First-principles data

The (101) surface of BaPt2P in I41/amd (ending in Pt over Ba) was studied in r2SCAN+rVV10, where its electron work function equals 3.2 eV.